Simulation summary

| formula | symmetry | case | method | remark | result |
|---|---|---|---|---|---|
| BiTe2Br4 | P-1 | - | r²SCAN+rVV10 | - | average volume per atom 35.2 A^3/atom |
| CaCu6As2 | P4/mmm | neutral boron interstitial defect (B_i), 36-atom simulation cell, with respect to the elemental phases | DFT-r2SCAN | - | energy of formation 1.67 eV |
| half-Heusler ScRhTe | - | cobalt dopant on a rhodium site (Co_Rh), 1 out of 8 | DFT-PBEsol | - | substitutional energy 0.83 eV |
| Sc6PdSi2 | P31m | neutral palladium on the scandium site (Pd_Sc) (4-fold site), 27-atom simulation cell, with respect to the elemental phases | DFT-r2SCAN | - | energy of formation -1.17 eV |
| Sc3AlO | Pm-3m | neutral boron interstitial defect (B_i), 40-atom simulation cell, with respect to the elemental phases | DFT-HSE06 | doubtful: it includes the strain energy of another functional's geometry | energy of formation 0.26 eV |
| WC-type niobium mononitride | P-6m2 | molybdenum dopant on a niobium site (Mo_Nb), 1 out of 18 | vdW-DF2 | - | near-Fermi-level density of states (DOS, window half-width ≈ 0.4 eV) 0.109 states/eV per atom |
| HgGeSe | P3m1 | Ga substituting for Hg, 11.1% Ga | DFT-r2SCAN | - | near-Fermi-level density of states (DOS, window half-width ≈ 0.4 eV) 0.170 states/eV per atom |
| RuPd5GeSi2 | Amm2 | - | DFT-r2SCAN | - | lattice parameter a 3.705 angstrom; unit-cell parameter b 11.17 angstrom; unit-cell edge length c 6.306 angstrom; ρ_calc 9.697 g/cc; nearest-neighbor distance averaged over all atoms 2.424 angstrom; shortest interatomic contact 2.320 angstrom |
| YAgZrS4 | Imma | I substituting for S (next to 1 Ag, 2 Y and 1 Zr), 1 in 16 | MS-B86bl | doubtful: it includes the strain energy of another functional's geometry | substitutional energy 1.10 eV |
| Sr2Ca6Ir | Fm-3m | - | PET-MAD-S 1.6 (machine-learned potential) | - | formation energy -0.15 eV atom⁻¹ |
| FePt3 | P4/mmm | gold dopant on an iron site (Au_Fe), 1 out of 8 | DFT-PBEsol | - | near-Fermi-level density of states (DOS, window half-width ≈ 0.4 eV) 0.941 states/eV per atom; electron spin polarization in an energy window around EF -3.32 %; net μ_spin per cell 4.624 μB; largest on-site spin moment 3.299 μB |
| LaIn2ScO6 | P1 | - | DFT-r2SCAN | doubtful | orientationally averaged effective hole mass (harmonic average) 3.853 m₀ |
| Sr3SSe2 | Immm | neutral sulfur-site vacancy (V_S), supercell of 30 atoms | DFT-PBEsol | doubtful | net μ_spin per cell 0.384 μB; largest on-site spin moment 0.007 μB |
| Zr2TaMoC4 | P1 | neutral molybdenum on the zirconium site (Mo_Zr) (site 1 of 2), supercell of 32 atoms | r²SCAN+SOC | - | near-Fermi-level density of states (DOS, window half-width ≈ 0.4 eV) 0.315 states/eV per atom |
| Ni4ZnAl | C2/m | (100) slab, 7.6 Å thin film | HISS | - | vacuum work function 4.30 eV |
| AgZn2Ga | P4/mmm | - | DFT-PBEsol | doubtful: the k-mesh, or the interpolation on it, may be too coarse | near-Fermi-level density of states (DOS, window half-width ≈ 0.4 eV) 0.261 states/eV per atom |
| TaNiSi | Pnma | - | DFT-r2SCAN | - | near-Fermi-level density of states (DOS, window half-width ≈ 0.4 eV) 0.542 states/eV per atom |
| AuBi2Sb | R-3m | neutral Sb vacancy, 28-atom cell, from the pure elements | r²SCAN+SOC | doubtful: it includes the strain energy of another functional's geometry | energy of formation 0.15 eV |
| ordered K0.5Rb0.5CdIrCl6 | C2 | - | DFT-r2SCAN | doubtful | orientationally averaged effective hole mass (harmonic average) 3.050 m₀ |
| Au2Cu3InSn6 | Cm | neutral Au-on-Cu antisite (next to 1 Cu, 1 In and 6 Sn), 36-atom cell | DFT-PBEsol | - | near-Fermi-level density of states (DOS, window half-width ≈ 0.4 eV) 0.347 states/eV per atom |
| CdHg2Te3 | F222 | (110) slab, 9.0 Å thin film | DFT-HSE06 | doubtful | vacuum work function 4.24 eV |
| Cs2NbSeCl5 | I4mm | - | DFT-r2SCAN | - | orientationally averaged effective hole mass (harmonic average) 1.578 m₀ |
| ordered BaIn1.5Ga0.5O4 | R-3m | - | DFT (LDA) | doubtful: it includes the strain energy of another functional's geometry | formation energy referenced to the Fd-3m phases of BaIn2O4 and BaGa2O4 -1.297 meV/atom |
| Sr6Rh2Ag | P-31m | (11-20) slab, 11.0 Å thin film | DFT-r2SCAN | - | E_surf 0.61 J m⁻² |
| MgNiO3 | R-3 | (0001) slab, 4.5 Å thin film | r²SCAN+rVV10 | - | E_surf 1.36 J m⁻² |
| K2HOCl | P21/m | - | HISS | doubtful | orientationally averaged effective hole mass (harmonic average) 3.015 m₀ |
| MnSbS2Cl | Pnma | - | sX-LDA | not the ground state | net spin moment 1.00 Bohr magnetons per atom |
| AcAlS3 | C2/m | tellurium dopant on a sulfur site (Te_S) (next to 2 Al), 1 out of 18 | DFT-r2SCAN | - | lattice parameter a 12.22 angstrom; unit-cell parameter b 9.035 angstrom; unit-cell edge length c 4.567 angstrom; average bond length at the dopant site (2 nearest neighbors) 2.565 angstrom; ΔV_atom/V_atom 2.346 % |
| RhPdIn2 | P4/mmm | neutral palladium on the indium site (Pd_In), 32-atom simulation cell, with respect to the elemental phases | PET-OMat-S (machine-learned potential) | - | energy of formation 0.11 eV |
| ordered Ta0.5Nb1.5Co3Cu | Cm | - | vdW-DF2 | - | near-Fermi-level density of states (DOS, window half-width ≈ 0.4 eV) 1.311 states/eV per atom |
| La2C2N4O | C2/c | - | DFT-HSE06 | - | computed largest eigenvalue gap in the neighborhood of the Fermi level 4.565 eV; computed HOMO-LUMO energy gap ΔEHL 4.565 eV |
| AgHS | Ama2 | - | DFT-r2SCAN | - | computed electronic band gap 1.35 eV |